Simulation summary

DD-PBE0 on HSE06 geometries gives Ni on Al's site in α-Al2O3 [R-3c] (charge -1, spin 1, about C3 symmetry, nucleus: Al with 6 O at 1.83 to 2.01 Å, 2.76 Å from the atom with the most spin, mean of 3 alike) (remark: the isotropic part lacks core polarization) an a_iso(²⁷Al) of -1.38 MHz and a b(²⁷Al) = (A_∥ − A_iso)/2 of 0.88 MHz.
HSE06 gives the Ru_Al defect in aluminum nitride AlN (charge -2, spin 3/2, about C3v symmetry, nucleus: Al with 4 N at 1.82 to 1.91 Å, 3.27 Å from the atom with the most spin, mean of 3 alike) (remark: the isotropic part lacks core polarization) an a_iso(²⁷Al) of 2.30 MHz and a b(²⁷Al) = (A_∥ − A_iso)/2 of 0.42 MHz.